binary-encounter-Bethe (BEB) theory on G0W0 levels//ωB97X-D3(BJ) run on gaseous Zn(OH)(iPr-amd), name: (N,N'-diisopropylacetamidinato)(hydroxo)zinc (remark: this method missed its lab check) finished: maximum of the total ionization cross section σ_ion(E) for electron collisions = 31.0 Å²
DD-r2SCAN run on bixbyite indium oxide, defect pair of an O interstitial and a Ga substitutional on In, in its lowest form at each charge (remark: the supercell may bias an open shell's anisotropy; not checked against measurements) finished: minimum dE_f/dε over defect orientations for biaxial tensile strain in the (001) plane, q = +1, E_F at the VBM = -36 meV/%, upper bound over defect orientations of the formation energy change per unit tensile biaxial strain in the (001) plane, charge +1, Fermi level at VBM = 27 meV/%, minimum ∂E_form/∂ε over orientations, uniaxial tension along [110] with lateral relaxation, charge state +1, Fermi level at E_v = -62 meV/%, maximum strain derivative of the defect formation energy over orientations, uniaxial tension along [110], charge state +1, Fermi level at the VBM = 37 meV/%
LAK on r2SCAN geometries run on amorphous InGaZnO_x (In/Ga/Zn molar ratio 2/1/3), O atom (bonded to 2 In and 1 Zn; 3.38 Å from the defect) at an O vacancy (charge 0; the missing O was bonded to 2 In and 1 Zn; nearest metals In at 1.7 Å, In at 2.2 Å, Zn at 2.4 Å, In at 3.0 Å and In at 3.1 Å) (remark: such values missed their lab check; a learned potential made the glass) finished: ¹⁷O quadrupolar coupling constant C_Q = 5.07 MHz
HSE06 on r2SCAN geometries run on a-InGaO (In:Ga = 1:1), In atom (bonded to 6 O; 2.91 Å from the defect) at interstitial H (charge +1; as a hydroxyl; nearest metals Ga at 2.5 Å, In at 2.6 Å, In at 2.9 Å, Ga at 3.1 Å and Ga at 3.2 Å) (remark: such values missed their lab check, which had only other elements; a learned potential made the glass) finished: nuclear quadrupole interaction constant C_Q(¹¹⁵In) = -262 MHz
ωB97M-V/C-PCM//B3LYP-D4 run on neutral aqueous hydrolysis of Hf(OH)F2–OHf(OH)3 (a cluster mimicking HfO2) at the Hf–O bond, 3 further explicit waters, in pure water, hydrolysis (remark: this method missed its lab check; the metal has fewer neighbors than in many solids, so may react far more easily than its film; the metal may hold too few waters; ωB97M-V's barriers on metals are below measured ones; forms with a further bridge, which can be much lower, were left out) finished: activation free energy at 25 °C (largest rise from the reactants or any earlier minimum) = 73.1 kJ mol⁻¹, log₁₀(k_TST/s⁻¹) per bond (pure H₂O, 25 °C) = 0.0
RPBE + harmonic transition-state theory on rescaled r2SCAN geometries and vibrations run on hafnium nitride (HfN) in Fm-3m, interstitial Br (Br_i) diffusion, at rest Br takes a site of N and pushes that atom out, under 1 bar each of HBr and H2, as if the solution stayed dilute and no compound formed (remark: not checked against measurements; the small cell strains the interstitial, raising its energy; the small cell strains the saddle, raising its energy) finished: common logarithm of the permeability coefficient in atoms per metre per second at 100 °C = -156.0, common logarithm of the permeability coefficient in atoms per metre per second at 400 °C = -79.1, common logarithm of the permeability coefficient in atoms per metre per second at 800 °C = -43.3
r2SCAN+rVV10 run on (001) SnF4, reaction Sn(C2H5)4* → Sn vacancy + Sn(C2H5)4(g) at a top Sn atom (originally bonded to 6 F), 1.65 nm² cell (remark: not checked against measurements; a ligand is more a radical than an anion; a state is an ion pair, not a neutral adsorbed molecule; a state may be metastable; its electronic state is in doubt) finished: desorption energy (E_des) of the etch product = 1.04 eV
PBEsol run on a-InGaZnO4 (6.9 OH/nm²), band of the Ga-O stretch of OH bonded to Ga and In (one mode per cell) at the reacting site before the step O-GaMe2* + H2O → O-GaMe(OH)* + CH4 (earlier: GaMe3 binds at O-H and loses Me as CH4), 1.2 nm² cell (remark: such values missed their lab check in r2SCAN+rVV10; one small patch, and a learned potential made the glass; noisy force constants; less sure, as it couples to atoms that were held) finished: harmonic frequency = 521 cm-1
RPBE-D3//r2SCAN+rVV10 run on O2 on GaN(0001) with 0.75 F per top Ga atom, coverage 0.95 per nm², intact (remark: not checked against measurements; the slab has an unscreened polarization field) finished: adsorbate binding energy E_b (more negative = stronger binding) = 0.06 eV
PBEsol on HSE06 geometries run on alpha-quartz germanium dioxide, Al substitutional on Ge, charge +1, spin 1, about C2 symmetry, nucleus: Al with 4 O at 1.68 to 1.84 Å, part of the defect, 1.84 Å from the atom with the most spin (remark: the isotropic part lacks core polarization) finished: isotropic component of the aluminum-27 hyperfine interaction = -19.9 MHz, b(²⁷Al) = (A_∥ − A_iso)/2 = -0.28 MHz
B3LYP-D4/C-PCM run on GeH2(SiH3)-SiH3 SiGe cluster at the second transition state of aqueous H2O2 oxidation of its Ge-Si bond, 1 further explicit water, etchant at 1 mol/L, multistep oxidation; at this point: Ge-O forms, Ge-Si breaks and O-O breaks finished: interatomic distance r(Ge-Si) for the bond to the departing group = 2.445 Å, imaginary frequency magnitude = 193 cm-1, length of the forming Ge–O bond = 2.747 Å, ∠(incoming group···central atom–leaving group) = 43 degrees
r2SCAN ΔSCF on r2SCAN+rVV10 geometries run on bare (110) face of InP, O atom (in O3Ru; bonded to Ru, and to P and In of the surface) of reacted RuO4 (split into O3Ru (on In and P) and O (on In and P)), coverage 0.68 per nm² (remark: its lab check passed, but had no case like this; other products may be lower) finished: O 1s binding energy (referenced to the vacuum level of the adsorbate-free surface, calibrated to one measured line) = 536.57 eV
r²SCAN run on a-InZnO (In:Zn = 5:1), In atom (with a share of the trapped electrons; neighbours O at 2.06, 2.22, 2.23 and 2.37 Å; nearest metal In at 2.93 Å; 1.95 Å from the defect) at an O vacancy holding one H (charge -1; as H on metal; the missing O was bonded to 3 In; nearest metals In at 1.7 Å, In at 1.9 Å, In at 2.3 Å, Zn at 3.0 Å and In at 3.8 Å) (remark: not checked against measurements; a learned potential made the glass; it may ionize in a larger cell; metals trap two of the electrons, and in HSE06 such forms are almost never as stable as charge +1; without the cell's charged background, about 0.2 eV higher per unit of positive charge; with the core hole its sign may differ) finished: initial-state indium 1s core-electron binding energy minus its mean value in the film without defects = 0.20 eV, In 1s binding energy shift in the initial-state approximation, relative to the same atom without the defect = 0.21 eV
rev-vdW-DF2 run on CH3 on Si-terminated C54 TiSi2(111) with 10.3 preadsorbed Cl atoms per nm², 1.36 nm² cell (remark: the surface itself rearranges; the layer rearranges into a lower form than its reference; an adsorbed state may be short-lived; the layer has a lower arrangement that the search missed; may include a further rebuilding of the surface) finished: shortest C-Si distance (adsorbate C, surface Si) = 1.90 Å, length of the C–H bond in the adsorbed state = 1.10 Å
r2SCAN-D4//ωB97X-D3(BJ) run on gaseous Mo(MeCp)(CO), name: carbonyl(methylcyclopentadienyl)molybdenum (remark: a ground state's spin is unsure) finished: adiabatic EA = 0.88 eV
HSE06 + a hydrogenic model with r2SCAN's band mass run on ordered Mg0.5Zn0.5O in Pmc21, H interstitial, an ordered alloy (remark: a lower state may be missing; the host's gap may be too narrow) finished: (+1/0) thermodynamic transition level above the valence band edge = 3.78 eV, (+1/0) thermodynamic transition level below the conduction band edge = 0.08 eV
PBEsol run on adsorbed Hf monomer at a type-B step (triangular microfacet) on Ti(0001) (remark: the adatom is metastable, as it's lower once it enters or rearranges the surface) finished: relative energy of the lower-edge step site (terrace = 0) = -1.011 eV
r2SCAN-D4/SMD//B3LYP-D4 with no outer waters run on aqueous conversion of [Sn(C3H2O4)(OH)3(H2O)]⁻ (distorted octahedral, singlet, ligand bound by 2 carboxyl O) to [Sn(C3H2O4)(OH)3(H2O)2]⁻ (octahedral, singlet, ligand bound by 1 carboxyl O), balanced by liquid water; ligand, in any protonation state: malonate (remark: not checked against measurements) finished: standard ΔG at 25 °C = 23.5 kJ mol⁻¹
PBEsol ΔSCF on r2SCAN+rVV10 geometries run on bare Si0.5Ge0.5(100), with buckled dimers (p(2×2)), surface Ge atom (bonded to Si and 2 Ge, and to O of the adsorbate; 0.6 Å below the adsorbate-free surface's top heavy atom) beside intact adsorbed O3, coverage 0.82 per nm² (remark: one random arrangement of the alloy; a 3p hole stands in for the 3d one; at best metastable, as a reacted form is lower) finished: Ge 3d5/2 binding energy (referenced to the vacuum level of the adsorbate-free surface, calibrated to one measured line) = 34.35 eV, ΔBE(Ge 3d5/2) vs. the substrate peak = 0.42 eV
HSE06 run on ordered GeSe0.75S0.25 in P-1, Sn substitutional on Se, an ordered alloy, on the 2i site with 3 Ge neighbours at a mean 2.57 Å (remark: a charge may not be stable; a lower state may be missing) finished: (0/-1) thermodynamic transition level above the valence band edge = 0.82 eV, (0/-1) thermodynamic transition level below the conduction band edge = 0.64 eV, (-1/-2) thermodynamic transition level above the valence band edge = 0.93 eV, (-1/-2) thermodynamic transition level below the conduction band edge = 0.53 eV
PBEsol ΔSCF on r2SCAN geometries run on monoclinic hafnium oxide in P21/c, defect pair of a F substitutional on O and a Ca substitutional on Hf, charge -1, on the O site with 3 Hf at 2.04 to 2.14 Å, atom: F with 2 Hf at 2.09 to 2.21 Å, 1 Ca at 2.24 Å and 2 O at 2.47 to 2.62 Å, part of the defect (remark: such values missed their lab check, which had only other elements) finished: F 1s core-level shift with respect to F_O in the +1 charge state = -0.77 eV
HSE06 run on near-interface Ge dangling bond backed by three Ge, GeO2 on Ge(001), 0.9 Å into the Ge from interface 1, total charge 0, reaction: Ge-Cl + H2O → Ge-OH + HCl (remark: one path at one site in one model; the products have a lower arrangement; not checked against measurements) finished: E_FS relative to isolated neutral passivated site + H2O(g) = 0.79 eV
PBE0-D3(BJ)//ωB97X-D3(BJ) run on gas-phase dissociative ionization e⁻ + CrO2H(NMe2) → CrO2(NMe2) + H⁺ + 2 e⁻ (remark: not checked against measurements; the double hybrid and the other functionals disagree) finished: thermochemical reaction threshold ΔE(0 K) = 15.80 eV
ωB97M-V//ωB97X-D3(BJ) run on an intermediate of the gas-phase protolysis IrCl3 + N2H4 → Ir(NH2NH)Cl2 + HCl, triplet, whose only reacting bonds are the old H-N and the new Ir-N (remark: not checked against measurements; strong spin-orbit coupling is left out) finished: relative enthalpy at 298 K (vs. separated reactants) = -63.5 kJ mol⁻¹